Q: What does HSE give for C on O's site with added H near the interface of amorphous Al2O3 on amorphous InGa3Zn2O8 (5.9 Å into the amorphous InGa3Zn2O8 from interface 1) (remark: one site in one model; includes a wider rearrangement of the stack; an unsure charge correction; the passivant doesn't stay bonded at the defect; its depth differs with its charge; not checked against measurements)?
A: The H binding energy relative to interstitial H 5.5 Å into a-InGa3Zn2O8, positive if bound, E_F at the VBM of a-InGa3Zn2O8 is -0.42 eV, the E_b(H) referenced to H interstitial 5.5 Å inside a-InGa3Zn2O8, bound > 0, E_F = midgap of a-InGa3Zn2O8 is -0.42 eV and the E_b(H) referenced to H interstitial 5.5 Å inside a-InGa3Zn2O8, bound > 0, E_F = E_C of a-InGa3Zn2O8 is -0.42 eV.